DFT results

DFT (r2SCAN) predicts that Hf₂GeSiO₈ (C2/m, #12) has a static permittivity of 21.9.